Calculated properties

r2SCAN+rVV10 run on Bi2SbSe4 (C2/m) finished: magnetic moment per atom = 0.00 μB/atom
r²SCAN run on CaNi₃Zn₈ (#141) finished: magnetic moment per atom = 0.00 μB/atom
r²SCAN run on Ca2HfO4 (Pbca) finished: magnetic moment per atom = 0.00 μB/atom
r2SCAN+U run on Ca5V3O12(OH) (P63) finished: magnetic moment per atom = 0.00 μB/atom
r²SCAN run on Ti₃W₁₀C₁₃ (#174) (remark: the magnetic order is undecided) finished: magnetic moment per atom = 0.00 μB/atom
r²SCAN run on MgZnWO5 (C2/m) finished: magnetic moment per atom = 0.00 μB/atom
GGA-PBEsol run on CsSc₂S₃ (#164) finished: magnetic moment per atom = 0.00 μB/atom
r2SCAN+rVV10 run on PdGaF₇ (#14) finished: magnetic moment per atom = 0.00 μB/atom
r2SCAN+U+rVV10 run on CoCl₂ (#137) finished: magnetic moment per atom = 0.00 μB/atom
r²SCAN run on LaAg₃AlTa₃O₁₂ (#167) finished: magnetic moment per atom = 0.00 μB/atom
r2SCAN+D4 run on VO(PO₄) (#85) finished: magnetic moment per atom = 0.00 μB/atom
r²SCAN run on Nb₃V₇O₂₀ (#8) (remark: the magnetic order is undecided) finished: magnetic moment per atom = 0.33 μB/atom
r2SCAN+rVV10 run on Ag₃SbSe₄ (#121) finished: magnetic moment per atom = 0.00 μB/atom
r2SCAN+rVV10 run on SnTe5 (P2/m) finished: magnetic moment per atom = 0.00 μB/atom
r²SCAN run on Cr₂W₈N₁₁ (#65) finished: magnetic moment per atom = 0.00 μB/atom
r2SCAN+rVV10 run on Si₂OCl₆ (#15) finished: magnetic moment per atom = 0.00 μB/atom
r²SCAN run on LuTc₂ (#194) finished: magnetic moment per atom = 0.00 μB/atom
r²SCAN run on PbHgCd₄O₄(BO₃)₂ (#62) finished: magnetic moment per atom = 0.00 μB/atom
r2SCAN+rVV10 run on ordered Mg₀.₅Zn₈.₅P₂Se₂S₄ (#111) finished: magnetic moment per atom = 0.00 μB/atom
HSE run on Mg2TeO5 (Cmcm) finished: magnetic moment per atom = 0.00 μB/atom
r²SCAN run on Y₅ZrAl₃Si₆ (#44) finished: magnetic moment per atom = 0.00 μB/atom
r2SCAN+rVV10 run on Li₃NbS₄ (#121) finished: magnetic moment per atom = 0.00 μB/atom
r2SCAN+rVV10 run on Zn₂AsI (#33) finished: magnetic moment per atom = 0.00 μB/atom
r²SCAN run on MgMoN₂ (#160) finished: magnetic moment per atom = 0.00 μB/atom
r²SCAN run on YThSi₂ (#63) finished: magnetic moment per atom = 0.00 μB/atom
r²SCAN run on Sc4Zr3O12 (P-1) finished: magnetic moment per atom = 0.00 μB/atom
r2SCAN+U+rVV10 run on Ni₂(Se₂O₇)(SeO₄) (#38) finished: magnetic moment per atom = 0.00 μB/atom
r²SCAN run on Ir₇Ga₈ (#47) finished: magnetic moment per atom = 0.00 μB/atom
r2SCAN+rVV10 run on AgCuSiSe₃ (#9) finished: magnetic moment per atom = 0.00 μB/atom
r²SCAN run on Re₆C₃N (#187) finished: magnetic moment per atom = 0.00 μB/atom
r2SCAN+rVV10 run on Ca2FeGaO6 (P21/c) finished: magnetic moment per atom = 0.00 μB/atom
HSE run on SnWO₄ (#14) finished: magnetic moment per atom = 0.00 μB/atom